Computed values

orthorhombic Nb3B4(001)/orthorhombic SiS2(110) stack / r2SCAN+rVV10 (remark: this method failed a lab check: work of separation) / work of separation 1.87 J/m²
bilayer with Mg(OH)2 on top of SnS / HSE06 with r2SCAN's spin-orbit shift / calculated lower sheet's gap 2.13 eV / calculated upper sheet's gap 4.69 eV
cubic TiN(100)/cubic Ar(100) / r2SCAN+rVV10 with HSE06 band edges (remark: this method failed a lab check: a barrier's change between two metals on one substrate) / electron barrier 1.99 eV / hole barrier 8.42 eV
Chevrel-phase Mo3Te4(11-20)/tetragonal AlInP2(100) [zincblende (110)] / r2SCAN+rVV10 with HSE06 band edges (remark: this method failed a lab check: a barrier's change between two metals on one substrate) / electron barrier 1.11 eV / hole barrier 1.07 eV
orthorhombic PdSi(111)/cubic TaN(100) stack / r2SCAN+rVV10 / work of separation 2.05 J/m² / shortest distance across 2.57 Å / contact potential 1.77 eV
orthorhombic Ti9Se2(010)/hexagonal AlN(10-10) stack / r2SCAN+rVV10 / shortest distance across 2.02 Å / interface dipole 0.500 eV
β-Al0.5In0.5GaO3–β-Ga2O3 heterointerface grown on β-Al0.5In0.5GaO3(010) / a dielectric-dependent hybrid + SOC (remark: this method failed a lab check: barrier for holes) / hole barrier from the first layer into the second 0.131 eV
Bi2CoZr6 (No. 189) / r²SCAN / magnetic moment 0.00 μB per atom
orthorhombic NbB(010)/orthorhombic Ba2ZnBi2(010) stack / r2SCAN+rVV10 / shortest distance across 2.92 Å / interface dipole 1.52 eV
P4/nmm ZrSiSe(001) on P-421m AgYTe2(001) / r2SCAN+rVV10 (remark: this method failed a lab check: work of separation) / work of separation 0.418 J/m²
fluorite-type NiSi2(111)/cubic ZrC(100) stack, fit 2 / r2SCAN+rVV10 / work of separation 2.54 J/m² / shortest distance across 1.90 Å / contact potential 0.484 eV
orthorhombic Ba2PdF6(111)/tetragonal La2Pd2O5(100) stack / r2SCAN+rVV10 / work of separation 0.984 J/m² / shortest distance across 2.45 Å / interface dipole -1.24 eV
InGaAs (43.75% In)–In0.25Al0.4375Ga0.3125As heterointerface grown on In0.375Al0.625As(001) / HSE06 + SOC / electron barrier from the first layer into the second 0.491 eV / hole barrier from the first layer into the second 0.223 eV / calculated first layer's gap 0.719 eV / calculated second layer's gap 1.43 eV
orthorhombic Na2PtO2(011) on rhombohedral CaSnF6(01-12) / r2SCAN+rVV10 with HSE06 band edges / valence offset (film less substrate) 5.97 eV / conduction offset (film less substrate) 1.19 eV
cubic NbN(100)/rhombohedral CuFeO2(01-12) stack / r2SCAN+rVV10 (remark: this method failed a lab check: work of separation) / work of separation 2.17 J/m²
P-3m1 Ag2F(01-11) on Pa-3 SrN2O6(110) / r2SCAN+rVV10 / shortest distance across 2.34 Å / interface dipole -0.252 eV
Ir(111) on Sc2Si2O7(110) (thortveitite structure) / r2SCAN+rVV10 with HSE06 band edges / electron barrier 2.46 eV
tetragonal WO3(001)/tetragonal AgYTe2(001) stack / r2SCAN+rVV10 / work of separation 0.901 J/m² / shortest distance across 2.37 Å / interface dipole 1.91 eV
pyrite-type PtAs2(110)/orthorhombic SnS(100) stack / r2SCAN+rVV10 / work of separation 0.710 J/m² / shortest distance across 2.31 Å / interface dipole 0.606 eV
R-3m RbHoS2(0001) on F-43m InP(111)A, fit 3 / r2SCAN+rVV10 with HSE06 band edges (remark: 4f levels left out) / valence offset (film less substrate) 0.853 eV / conduction offset (film less substrate) 2.63 eV
AlB2Mg2Rh5 (No. 127) / r²SCAN / density 8.04 g/cm³ / energy above competing phases -58 meV/atom / cohesive energy 5.42 eV/atom / states at Fermi level 0.25 per eV per atom
monoclinic Ta2O5(100) on hexagonal MoS2(0001) / r2SCAN+rVV10 with HSE06 band edges / valence offset (film less substrate) -3.02 eV / conduction offset (film less substrate) 0.223 eV
bilayer Nb3TeCl7 / r2SCAN+rVV10 / work of separation 0.231 J/m² / shear stiffness 13.5 GPa/nm / gap between the layers' outermost nuclei 2.94 Å
fcc Pb(110)/cubic La2O3(110) stack / r2SCAN+rVV10 / shortest distance across 2.24 Å / interface dipole 1.85 eV
cubic Rb2O(111) on cubic Ge(111) / r2SCAN+rVV10 with HSE06 band edges / valence offset (film less substrate) -0.753 eV / conduction offset (film less substrate) 1.32 eV
rhombohedral CrI3(0001) on cubic Ge(111) / r2SCAN+rVV10 with HSE06 band edges / valence offset (film less substrate) -1.05 eV / conduction offset (film less substrate) -0.247 eV
rhombohedral CsICl2(01-12) on cubic SrTiO3(110) / r2SCAN+rVV10 with HSE06 band edges / valence offset (film less substrate) -0.113 eV / conduction offset (film less substrate) -0.243 eV
CoSb/a-HfSiO4 interface / r²SCAN (remark: a learned potential made the glass) / work function of the parted electrode 4.50 eV / unrelaxed work of separation 0.124 J/m²
α-Pt2Si(100)/orthorhombic Ba3P4(110) stack / r2SCAN+rVV10 (remark: this method failed a lab check: work of separation) / work of separation 1.63 J/m²
F-43m InP(110) on C2/m AlWO4(20-1) / r2SCAN+rVV10 with HSE06 band edges / valence offset (film less substrate) 1.05 eV / conduction offset (film less substrate) 0.102 eV
Cu3Ru/a-SiO2 interface / r2SCAN with HSE06 band edges (remark: a learned potential made the glass; doubtful) / hole barrier 5.12 eV
Fd-3m Ge(110) on Fm-3m ThO2(110), fit 2 / r2SCAN+rVV10 with HSE06 band edges / valence offset (film less substrate) 4.27 eV / conduction offset (film less substrate) -1.09 eV